Calculated properties

Compound, Space group, Case, Functional, Remark, Result
WMoS6, Amm2, +4.5% biaxial strain in the (001) plane, rVV10, -, "density of states within about 0.2 eV of the Fermi level 0.291 states/eV per atom; energy relative to the unstrained cell 18.15 meV/atom; mean in-plane stress, positive in tension 2.765 GPa"
AgCaAlAs2, Pmmm, -, PW91, -, density of states within about 0.2 eV of the Fermi level 0.345 states/eV per atom
Y2MnNiO6, P-6m2, -, r2SCAN meta-GGA, doubtful, density of states within about 0.2 eV of the Fermi level 0.186 states/eV per atom; spin polarisation near the Fermi level -15.03 %
Ti2Pd3, Cmcm, "+3.6% shear, axes [010] and [001]", r2SCAN meta-GGA, -, density of states within about 0.2 eV of the Fermi level 0.675 states/eV per atom
TaVN2, P3m1, -, GGA-PBE, -, density of states within about 0.2 eV of the Fermi level 0.436 states/eV per atom; mean Fermi velocity 2.512 10⁵ m/s
In2Cd, I4/mmm, at the lattice parameters of Hg2Cd, GGA-PBEsol, -, density of states within about 0.2 eV of the Fermi level 0.442 states/eV per atom
Mn2FeNi, P4mm, uniaxial strain ε = +3% along [100], GGA-PBEsol, doubtful, "density of states within about 0.2 eV of the Fermi level 1.140 states/eV per atom; mean Fermi velocity 2.974 10⁵ m/s; spin polarisation near the Fermi level 17.93 %; largest spin moment on one atom 1.833 μB; energy relative to the unstrained cell 9.543 meV/atom; uniaxial stress, positive in tension 9.318 GPa"
Ca2CuO2Br2, -, "2D sheet, both in-plane lattice constants changed by +2.4%", GGA-PBE, -, "density of states within about 0.2 eV of the Fermi level 0.150 states/eV per atom; energy relative to the unstrained cell 11.80 meV/atom; mean in-plane stress, positive in tension 3.544 N/m"
zinc-blende gallium bismuthide, -, -, DFT-LDA, -, density of states within about 0.2 eV of the Fermi level 0.139 states/eV per atom
PtCo2Si6, Immm, -, r2SCAN meta-GGA, -, density of states within about 0.2 eV of the Fermi level 0.247 states/eV per atom
Sr2RuSnO6, C2/m, "+4.5% shear, axes [010] and [001]", DFT-LDA, -, density of states within about 0.2 eV of the Fermi level 0.490 states/eV per atom; spin polarisation near the Fermi level -96.23 %; largest spin moment on one atom 1.312 μB
CuRu3, R-3m, -, rSCAN, -, density of states within about 0.2 eV of the Fermi level 0.849 states/eV per atom
RuPt, P-6m2, at 8 GPa, AM05, -, density of states within about 0.2 eV of the Fermi level 1.303 states/eV per atom; mean Fermi velocity 3.797 10⁵ m/s
TiW4, C2/m, -, GGA-PBEsol, -, "density of states within about 0.2 eV of the Fermi level 0.615 states/eV per atom; Drude plasma energy (mean over directions) 5.959 eV; resistivity times mean free path, ρλ (mean over directions) 9.260 10⁻¹⁶ Ω m²"
cubic perovskite potassium bismuthate, -, -, GGA-PBE, -, density of states within about 0.2 eV of the Fermi level 0.432 states/eV per atom; shear modulus (Hill average) 64.75 GPa; Young's modulus (Hill average) 154.0 GPa; elastic constant C11 214.8 GPa; elastic constant C12 16.60 GPa; elastic constant C44 48.39 GPa
Pt3Cu3Al2, R-3m, -, r2SCAN meta-GGA, -, density of states within about 0.2 eV of the Fermi level 0.281 states/eV per atom
IrCuAl6, P-6m2, at a pressure of 6 GPa, RPBE, -, density of states within about 0.2 eV of the Fermi level 0.320 states/eV per atom
aluminum antimonide, P4/mmm, -, r2SCAN meta-GGA, -, density of states within about 0.2 eV of the Fermi level 0.505 states/eV per atom; mean Fermi velocity 13.69 10⁵ m/s
HfWN2, P-6m2, -, GGA-PBEsol, -, density of states within about 0.2 eV of the Fermi level 0.174 states/eV per atom; mean Fermi velocity 2.811 10⁵ m/s
Zr6NiZn, Pm-3, uniaxial strain ε = -0.8% along [111], GGA-PBEsol, -, "density of states within about 0.2 eV of the Fermi level 1.281 states/eV per atom; energy relative to the unstrained cell 0.047 meV/atom; uniaxial stress, positive in tension -0.119 GPa"
TiInN2, C2/m, +0.5% uniaxial strain along [010], GGA-PBEsol, -, density of states within about 0.2 eV of the Fermi level 0.417 states/eV per atom
NaCl-type lanthanum arsenide, -, "(001) in-plane biaxial strain of +4.5%, no out-of-plane cell relaxation", PBE+SOC, doubtful, density of states within about 0.2 eV of the Fermi level 0.069 states/eV per atom
Ag2PdSn, Pm, -, LAK, -, density of states within about 0.2 eV of the Fermi level 0.344 states/eV per atom
Cu2Al3, P-3m1, -1.6% (0001) biaxial strain, GGA-PBEsol, -, "density of states within about 0.2 eV of the Fermi level 0.240 states/eV per atom; energy relative to the unstrained cell 6.526 meV/atom; mean in-plane stress, positive in tension -4.593 GPa"
TaMo3C4, Pm-3m, -, GGA-PBE, -, density of states within about 0.2 eV of the Fermi level 0.555 states/eV per atom; shear modulus (Hill average) 171.2 GPa; Young's modulus (Hill average) 438.3 GPa; elastic constant C11 663.0 GPa; elastic constant C12 166.4 GPa; elastic constant C44 133.0 GPa
face-centered tetragonal indium, -, -, PBE+D3(BJ), -, density of states within about 0.2 eV of the Fermi level 0.464 states/eV per atom; mean Fermi velocity 14.35 10⁵ m/s
TiVS4, P-3m1, at the lattice parameters of TiSnS4, PBE+D3(BJ), doubtful, density of states within about 0.2 eV of the Fermi level 0.399 states/eV per atom; spin polarisation near the Fermi level 80.14 %
Fe2Co3Pt3, P4mm, -, r2SCAN meta-GGA, -, density of states within about 0.2 eV of the Fermi level 0.576 states/eV per atom; spin polarisation near the Fermi level -48.92 %; largest spin moment on one atom 3.187 μB
cubic perovskite NdCoO3, Pm-3m, -, GGA-PBE, not the ground state, density of states within about 0.2 eV of the Fermi level 2.174 states/eV per atom; spin polarisation near the Fermi level 28.60 %; largest spin moment on one atom 2.917 μB
TaNb2C3, Immm, at the lattice parameters of TaNb2N3, GGA-PBEsol, -, density of states within about 0.2 eV of the Fermi level 0.311 states/eV per atom
Mo3Al, Fm-3m, at the lattice parameters of Cu3Al, GGA-PBEsol, -, "density of states within about 0.2 eV of the Fermi level 0.590 states/eV per atom; mean Fermi velocity 5.542 10⁵ m/s; Drude plasma energy (mean over directions) 7.329 eV; resistivity times mean free path, ρλ (mean over directions) 6.317 10⁻¹⁶ Ω m²"
ordered Hf0.25Ti0.75N, Cmmm, "(001) in-plane biaxial strain of +2%, no out-of-plane cell relaxation", LDA (VWN), -, density of states within about 0.2 eV of the Fermi level 0.449 states/eV per atom